Simulation summary

1. bare β-Si3N4 (0001) surface, F atom (bonded to C; one of 3 alike) of intact adsorbed CF4, coverage 0.67 × 10¹⁴ cm⁻²: r2SCAN on r2SCAN+rVV10 geometries (remark: the surface is metastable, as it has a lower form; at best metastable, as a reacted form is lower; less sure, as electrons probably drifted into a level that the hole pulls down) q_Bader(F) with the core hole (hole charge included) 0.09 e, adsorbate's uptake of Bader electrons in response to core ionisation (overstates the charge transfer) 0.10
2. intermediate formed when RhCl3 undergoes gas-phase ligand exchange with BBr3 to yield RhBrCl2 and BBr2Cl, singlet state, after bond formation but before bond cleavage: PBE0-D3(BJ)//ωB97X-D3(BJ) (remark: not checked against measurements; a ground state's spin is unsure) relative enthalpy ΔH at 298 K (isolated reactants taken as zero) -111.9 kJ/mol
3. Ir growth on Ir(100) by thermal ALD with alternating Ir(EtCp)(chd) and H2 pulses, doses: 10 Pa for 2 s then 100 Pa for 10 s, with 5 s purges, chd: 1,3-cyclohexadiene: a mean-field microkinetic model on rev-vdW-DF2 (worse than guessing on published processes) (remark: this model missed its lab check; the model has no sink for the precursor's carbon, so any that stays limits growth; self-limited growth) net Ir loading per cycle at T = 300 °C 0.33 atoms/nm², net Ir loading per cycle at T = 400 °C 0.62 atoms/nm²
4. amorphous phase of In-Ga-Zn-O with 3:2:1 cation stoichiometry, O atom (bonded to 1 Ga and 2 Zn; 3.00 Å from the defect) at an O vacancy holding one H (charge +1; as H on metal; the missing O was bonded to 1 Ga and 3 Zn; nearest metals Ga at 1.8 Å, Zn at 2.1 Å, Zn at 2.4 Å, Zn at 2.5 Å and In at 3.2 Å): r2SCAN meta-GGA (remark: such values missed their lab check; a learned potential made the glass) NQCC C_Q for ¹⁷O 4.31 MHz, electric field gradient asymmetry parameter 0.47
5. gas-phase ligand-exchange reaction Sn(CH3)4 + SiCl(CH3)3 → Sn(CH3)3Cl + Si(CH3)4: ωB97X-D3(BJ) ΔS_rxn at 298 K and 1 bar -4.0 J/(mol K), change in zero-point energy on reaction 1.2 kJ/mol
6. alpha-Al2O3 (R-3c), Ca on Al's site next to Ca on Al's site, in its lowest form at each charge: HSE06 hybrid DFT (remark: not checked against measurements) change in defect formation energy at -1.5% volumetric strain under hydrostatic deformation, charge state 0 609 meV, change in defect formation energy at +1.5% volumetric strain under hydrostatic deformation, charge state 0 -611 meV, E_form(ε_biax = -2%) − E_form(ε_biax = 0), (001) plane, q = 0 1529 meV, E_form(ε_biax = +2%) − E_form(ε_biax = 0), (001) plane, q = 0 -1525 meV, formation enthalpy change of the defect in charge state 0 with uniaxial loading along [100] to -1% strain, preferred orientation 212 meV, formation enthalpy change of the defect in charge state 0 with uniaxial loading along [100] to +1% strain, preferred orientation -332 meV
7. moly disilicide (I4/mmm), Be at the Si position, chemical potentials bounded by the elemental phases or spontaneous vacancy formation, competing compounds not considered: RPBE on r2SCAN geometries (remark: not checked against measurements; may not be converged with the cell's size) Be impurity formation energy in the Mo-rich limit, referenced to bulk Be -0.28 eV, Be impurity formation energy in the Si-rich limit, referenced to bulk Be 0.41 eV
8. amorphous In-Ga oxide (In:Ga = 2:1), O atom (neighbours In at 2.10 Å (which has 6 O), In at 2.18 Å (6 O), In at 2.20 Å (4 O), In at 2.22 Å (6 O); 2.53 Å from the defect) at interstitial H (charge -1; as H on metal; nearest metals In at 1.8 Å, In at 2.3 Å, Ga at 2.5 Å, In at 3.2 Å and Ga at 3.5 Å): r2SCAN ΔSCF (remark: not checked against measurements; a learned potential made the glass; usually not the lowest form at this charge; without the cell's charged background, about 0.2 eV higher per unit of positive charge) E_B(O 1s) − ⟨E_B(O 1s, defect-free film)⟩ -0.65 eV
9. zircon (ZrSiO4), defect pair of P at the Si position and F at the O position, charge +1, spin 1/2, about Cs symmetry, nucleus: O with 1 P at 1.54 Å and 2 Zr at 2.22 to 2.41 Å, 1.54 Å from the atom with the most spin, mean of 2 alike: r2SCAN on HSE06 geometries (remark: this charge is never the stable one; in a test radical the isotropic part was over 25% off the all-electron value) a_iso(¹⁷O) -40.3 MHz, axial component of the ¹⁷O hyperfine tensor, (A∥ − A_iso)/2 -15.8 MHz
10. SiMe3(NMe2) adsorbed on bare Ge(111), with adatoms and rest atoms (2×2), molecularly adsorbed at 0.60 per nm²: r2SCAN+rVV10 (remark: this method missed its lab check) E_ads (negative for stable adsorption) -0.98 eV
11. reaction Ru(C2H5)Cp(CO)2* + O* → Ru(cyclo[CCHCHCHCH])(C2H5)(CO)2* + OH* on Ru(0001) precovered with 7.5 O per nm², periodic surface cell of 1.59 square nanometres: rev-vdW-DF2 ZPE correction to E_a,fwd -0.15 eV
12. amorphous phase of In-Ga-Zn-O with 10:1:1 cation stoichiometry, O atom (bonded to 3 In and 1 Ga; 3.15 Å from the defect) at interstitial H (charge -1; as a hydroxyl; nearest metals In at 2.6 Å, In at 2.6 Å, In at 2.8 Å, In at 2.9 Å and Zn at 2.9 Å): HSE06 on r2SCAN geometries (remark: such values missed their lab check; a learned potential made the glass; metals trap two of the electrons, and in HSE06 such forms are almost never as stable as charge +1; includes a lasting rearrangement of the glass) NQCC C_Q for ¹⁷O -3.21 MHz
13. BiSbTe3 (P2/m), Pt at the Sb position, atomically ordered alloy: HSE06 hybrid DFT (remark: this method missed its lab check) max. stable charge state q 1 e, lowest stable charge state q -1 e
14. amorphous Y2Si2O7, one Ne atom, at one cell's bottleneck, in a ring of 3 Y, 1 Si and 4 O atoms, centred 1.74 Å from the nearest atom of the undisturbed glass, closest contact Ne to O 2.27 Å: transition-state theory on r2SCAN+rVV10 (remark: not checked against measurements; a learned potential made the glass; bonds of the glass change; uncertain by an order of magnitude or more; a real film may be far more permeable) log₁₀[P/(mol m⁻¹ s⁻¹ Pa⁻¹)] (that cell, dilute gas, 25 °C) -40.6, log₁₀[P/(mol m⁻¹ s⁻¹ Pa⁻¹)] (that cell, dilute gas, 200 °C) -30.8, log₁₀[P/(mol m⁻¹ s⁻¹ Pa⁻¹)] (that cell, dilute gas, 400 °C) -25.8, log₁₀[P/(mol m⁻¹ s⁻¹ Pa⁻¹)] (that cell, dilute gas, 900 °C) -20.8
15. nickel monosilicide (Pnma), Ge_Si–C_Ni pair with C off-center, structure type: MnP, supercell: 96 sites, pair distance: 3.04 Å, site-to-site distance: 2.39 Å, shared host neighbors: none, C coordination: 4 Si + 1 Ni: r2SCAN meta-GGA change in total relaxation volume on association of the two defects -0.5 Å^3, maximum host-atom displacement 0.59 Å, Bader charge on Ge 0.29 e, minimum Ge-Ni distance 2.31 Å, displacement of Ge from the ideal lattice site 0.05 Å, Bader charge on C -2.52 e
16. reaction Al(CH3CH(CH2)CH3)3* → Al(CH3CH(CH2)CH3)2* + CH3CH(CH2)CH3* on Al-terminated RuAl(100) precovered with 1.9 (EtCp) per nm², periodic surface cell of 1.61 square nanometres: rev-vdW-DF2 (remark: this method missed its lab check on clean surfaces' barriers; counts from the reactant's rearranged layer; the top may be too high, as its layer is in a higher form than the reactant's; the search may have missed a lower arrangement of the layer; any barrier to entering the layer is left out) E_TS − E(gas-phase reactant) -0.20 eV
17. freestanding ZrO2 membrane with (112) faces and 8 cation layers, derived from the tetragonal P42/nmc polymorph, indexed with a = 3.6 Å, b = 3.6 Å, c = 5.2 Å, coverage of 3 HCl per 37 Å² on each surface: LDA on r2SCAN+rVV10 geometries (remark: not checked against measurements; the bare film is only metastable; it may have no barrier to the lower form; only metastable) binding energy per adsorbed HCl relative to the pristine film (negative for favorable binding) -1.928 eV
18. aqueous hydrolysis of the Si–O bond in the Hf silicate model cluster SiF3-OHf(OH)3 with the assistance of H3PO4, associative attack at 1 molar etchant, with 3 more water molecules included explicitly: LC-ωPBE-D3(BJ)/SMD//B3LYP-D4 (remark: this method missed its lab check; includes the metal's uptake of water; the metal may hold too few waters; forms with a further bridge, which can be much lower, were left out) free energy of the adduct INT4 relative to the isolated reactants at 25 °C -30.4 kJ/mol, Gibbs free energy of the fifth transition state (Si–O bond cleavage) relative to the separated reactants at 25 °C -17.8 kJ/mol, ΔG of the product complex vs. separated reactants (25 °C) -54.8 kJ/mol
19. amorphous phase of GeS2, one N2 molecule: transition-state theory on rev-vdW-DF2 on r2SCAN+rVV10 geometries (remark: not checked against measurements; a learned potential made the glass; uncertain by an order of magnitude or more; a real film may be far more permeable; in some cells the top is approximate, as no saddle converged, or one of the path's saddles is unconfirmed, so the barrier may be too low, or the energy may include a settling of the glass) base-10 logarithm of the dilute-gas permeability P in mol/(m s Pa) at 25 °C, median across 5 cells -23.8, base-10 logarithm of the dilute-gas permeability P in mol/(m s Pa) at 200 °C, median across 5 cells -20.4, base-10 logarithm of the dilute-gas permeability P in mol/(m s Pa) at 400 °C, median across 5 cells -18.7
20. rhodium incorporated at one Si lattice site 0.4 Å beneath the NbSi2(10-12) surface (Si-terminated): rev-vdW-DF2 (remark: this method missed its lab check on pure metals) formation energy of substitutional Rh on the Si site (referenced to the elemental solids) 0.84 eV, ΔE_seg (this site minus the equivalent site at 4.1 Å depth) -0.53 eV
21. AlN(10-10) with one OH on each top Al and one H on each top N, after adsorption of 6.5 HCl per nm², removal of one surface atom as NH3(g), in-plane supercell area: 0.93 nm2: RPBE//r2SCAN+rVV10 (remark: not checked against measurements; a rebuilt layer, which a real surface needn't reach; an upper bound; the starting surface has a lower form) lowest removal energy found among the sites, with any ligands supplied by the surface 0.36 eV
22. amorphous Ga2O3, Ga atom (bonded to 5 O; to 4 O without the defect; 3.43 Å from the defect) at an O vacancy (charge +2; the missing O was bonded to 3 Ga; nearest metals Ga at 1.9 Å, Ga at 1.9 Å, Ga at 2.0 Å, Ga at 3.1 Å and Ga at 3.2 Å): r2SCAN meta-GGA (remark: such values missed their lab check; a learned potential made the glass) quadrupole interaction constant C_Q of the ⁷¹Ga nucleus 14.7 MHz, electric field gradient asymmetry parameter 0.29
23. AlH(CH3)2* → AlH(CH3)* + CH3* on aluminum-terminated θ-CuAl2(001) with 2.2 preadsorbed dimethylaminopropoxide/nm², 1.83 nm² cell, dmap: 1-dimethylamino-2-propoxide: RPBE//rev-vdW-DF2 (remark: the surface itself rearranges; the layer rearranges into a higher form than its reference, and a lower one may exist; it binds differently on the clean surface; the clean surface's cell may differ in width) transition-state energy relative to that on the clean surface, both referenced to the gas phase 1.63 eV
24. wurtzite GaN with As on 4.17% of the anion sites, stress-free, Ga48N46As2 cell, lowest unconstrained path found for polarization reversal in 48 formula units: r2SCAN+rVV10 average volume per cation in the transition-state structure 23.74 Å^3, transition-state c/a ratio 1.626, theoretical bandgap (at the transition state) 1.6 eV